{"formula": "IrNiZr", "sg": "Imma", "case": "(013) face, no spin", "xc": "r²SCAN", "surface energy [J/m^2]": 2.26}
{"formula": "Al2Mg3S6", "sg": "R3", "xc": "r2SCAN+rVV10", "E_f [eV per atom]": -1.44}
{"formula": "CdMg2O3", "sg": "I4/mmm", "case": "wavelength: 470, thickness: 500, diameter: 20, bias: 1.2, gap: HSE06, bands: semilocal", "xc": "HSE06, with r2SCAN's spin-orbit correction", "computed photodiode band gap [eV]": 2.75}
{"formula": "CaIn2O4", "sg": "Fd-3m", "case": "(100) surface", "xc": "r²SCAN", "surface energy [J/m^2]": 1.06}